First-principles data

PBEsol on r²SCAN geometries run on hexagonal vanadium nitride (VN) (P-6m2), silicon replacing nitrogen, rich limits set by the pure elements or spontaneous vacancies, ignoring other compounds (remark: not checked against measurements) finished: solution energy of Si under V-rich conditions, relative to bulk Si = 4.02 eV, solution energy of Si under N-rich conditions, relative to bulk Si = 6.77 eV
DFT-r2SCAN run on zinc-blende AlAs (F-43m), vacancy of Al next to interstitial H, in its lowest form at each charge (remark: the spin is unsure; not checked against measurements) finished: lowest principal value of the force dipole tensor at defect charge q = 0 (positive when it dilates the crystal) = -2.1 eV, median of the three elastic dipole tensor eigenvalues for the defect with charge 0 (positive when the crystal tends to expand) = -2.1 eV, largest eigenvalue of the defect force-dipole tensor at charge 0 (positive when the defect expands the lattice) = 2.4 eV
optB88-vdW//rev-vdW-DF2 run on the reaction TiF4(g) + 4/3 NH3(g) → TiN(s) + 1/6 N2(g) + 4 HF(g) (remark: this method missed its lab check, putting depositions too far uphill) finished: reaction energy without zero-point or thermal corrections = 3.15 eV, thermodynamic driving force as ΔG of reaction at 200 °C, each gas at 1 bar = 1.99 eV, thermodynamic driving force as ΔG of reaction at 300 °C, each gas at 1 bar = 1.78 eV, thermodynamic driving force as ΔG of reaction at 400 °C, each gas at 1 bar = 1.57 eV
optB88-vdW//rev-vdW-DF2 run on the reaction SiHCl3* → SiHCl2* + Cl* on Si-terminated tetragonal MoSi2(112) precovered with 14.5 F per nm², 1.24 nm² cell (remark: the same calculation in rev-vdW-DF2 missed its lab check on clean surfaces' barriers; the surface itself rearranges; the layer rearranges into a higher form than its reference, and a lower one may exist; an adsorbed state may be short-lived; the layer has a lower arrangement that the search missed; may include a further rebuilding of the surface) finished: ETS − E(separately adsorbed products) = 2.49 eV
binary-encounter-Bethe (BEB) theory on G0W0 levels//ωB97X-D3(BJ) run on gaseous TaCl2, name: tantalum dichloride (remark: not checked against measurements; a ground state's spin is unsure) finished: total electron-impact ionization cross section at 70 eV = 12.5 Å², total electron-impact ionization cross section at 100 eV = 11.8 Å², total electron-impact ionization cross section at 200 eV = 9.03 Å², total electron-impact ionization cross section at 500 eV = 5.15 Å², total electron-impact ionization cross section at 1000 eV = 3.09 Å²
LDA on r²SCAN+rVV10 geometries run on a shorted capacitor of polar (Pca21) HfO2 (001) between W(110) electrodes, 8 cation planes thick, bcc W strained to fit the film, abrupt single-domain model, polarization counted from cubic fluorite, with 1/2 O added for each outermost cation at its top interface, polarized toward the top interface (remark: the same calculation in HSE06 missed its lab check) finished: electron injection barrier at the electrode from which the polarization points away = 1.49 eV, electron Schottky barrier height with polarization pointing toward the interface = 1.78 eV, depth of the valence-band maximum below the electrode Fermi level (P away from the interface) = 2.82 eV, Schottky barrier for holes ΦBp (P toward the contact) = 2.52 eV
LAK on r²SCAN geometries run on amorphous In-Ga oxide (In:Ga = 1:2), H atom (neighbours Ga at 1.68 Å (which has 4 O), In at 1.92 Å (5 O); nearest O at 2.38 and 2.49 Å; H at 2.04 Å) at an O vacancy holding two H (charge 0; as two H on metals; the missing O was bonded to 1 In and 2 Ga; nearest metals Ga at 2.0 Å, Ga at 2.2 Å, In at 2.3 Å, Ga at 2.8 Å and Ga at 3.5 Å) (remark: such values missed their lab check, which had only other elements; a learned potential made the glass) finished: C_Q (e²qQ/h) of ²H = 0.073 MHz, asymmetry ηQ of the quadrupole coupling tensor = 0.20
RPBE run on single W adatom on Al(111) with Zr in a quarter of its top layer (remark: the same calculation in r2SCAN+rVV10 missed its lab check on metal adatoms; a lower site may have been missed; the adatom is metastable, as it's lower once it enters or rearranges the surface; functionals disagree on its spin; the added element's arrangement is assumed) finished: E_ads (vs. isolated atom, negative = bound) = -3.268 eV
PBEsol on rescaled r²SCAN geometries run on Nb3Al (Pm-3n), free-standing 0.59 nm diameter [100] nanowire, 8 atoms per repeat, as Al2Nb6 (remark: functionals differ widely on its moments) finished: maximum atomic magnetic moment = 0.06 μB, minimum local magnetic moment (negative if antiparallel to the largest) = 0.00 μB, net total of the atom-resolved magnetic moments (8-atom cell) = 0.14 μB
DFT-PBEsol run on wurtzite GaN with Mg on 16.7% of the cation sites and Zr on 16.7% of the cation sites, (0001) film at +2% biaxial strain, one quasi-random Ga32Mg8Zr8N48 cell, lowest unconstrained path found for polarization reversal in 48 formula units (remark: not checked against measurements) finished: ferroelectric switching barrier = 72.4 meV per formula unit
DFT-r2SCAN run on silicon (Si), interstitial carbon, net spin 0 μB at charge 0 and 1 μB at charge -1 finished: ΔQ (0/-1) = 1.63 amu^½ Å, largest shift in atomic position between the relaxed 0 and -1 charge states = 0.28 Å
ωB97M-V/SMD//B3LYP-D4 run on wet etching of the Si-O bond of SiF3-OAl(OH)3⁻ by OH⁻ (cluster model of a silicate of Al), 3 further explicit waters, etchant at 1 mol/L, associative path (remark: this method missed its lab check; continuum solvation is poor at so high a charge; the metal has fewer neighbors than in many solids, so may react far more easily than its film; the metal may hold too few waters; forms with a further bridge, which can be much lower, were left out) finished: overall free-energy barrier ΔG‡ (25 °C, largest climb from the reactants or any earlier minimum) = 66.5 kJ/mol, log10 of the per-bond transition state theory rate in s⁻¹ at 25 °C in 1 M etchant = 1.1
optB88-vdW//rev-vdW-DF2 run on reaction HCOOH* → HCO* + OH* on Ru(0001) precovered with 1.3 cod per nm², 1.59 nm² cell, cod: 1,5-cyclooctadiene (remark: the same calculation in rev-vdW-DF2 missed its lab check on clean surfaces' barriers) finished: reaction barrier measured from the adsorbed reactant = 0.21 eV, ETS − E(separately adsorbed products) = 0.70 eV
DFT-r2SCAN run on cubic platinum (Pt) (Fm-3m), interstitial iodine, under 1 bar each of HI and H2, if no compound forms (remark: not checked against measurements; run without spin, though r2SCAN would give the crystal moments; the small cell strains the interstitial, raising its energy) finished: log₁₀ ceq (dissolved I atoms per host atom, T = 100 °C) = -107.0, log₁₀ ceq (dissolved I atoms per host atom, T = 400 °C) = -61.4, log₁₀ ceq (dissolved I atoms per host atom, T = 800 °C) = -40.2
BEEF-vdW on rescaled rev-vdW-DF2 geometries run on atomic oxygen occupying a subsurface interstice of silicon/titanium-terminated Ti5Si3(0001), the most weakly bound atom of an adsorbed layer of 10.4 O atoms/nm² (5 per cell), with the others left on the surface, most stable site 2.15 to 4.3 Å deep (remark: the same calculation in rev-vdW-DF2 missed its lab check on pure metals; reference state: metastable, as a structure with one of the layer's atoms under the surface lies lower) finished: energy with respect to surface-adsorbed O = -2.07 eV
optB88-vdW//rev-vdW-DF2 run on reaction Rh(C2H4)2(acac)* → Rh(C2H4)2* + acac* on Rh(111) precovered with 5.7 NH per nm², 1.57 nm² cell, acac: acetylacetonate (remark: the same calculation in rev-vdW-DF2 missed its lab check on clean surfaces' barriers; the barrier may be far too high, as the path may not begin at the reactant's lowest pose) finished: reaction barrier measured from the adsorbed reactant = 1.17 eV